Calculated properties

According to r2SCAN, Ti4Sb2P (space group Pbam) has an ε′(633 nm) of 2.6 and an absorptive part ε2 of the complex permittivity for 633 nm light of 18.